K1 O4 Se1 in #2 was studied in optB88-vdW (remark: doubtful: it relaxed to a cell whose proportions differ from the given one's by over 8%), where its formation energy equals -0.98 eV/atom.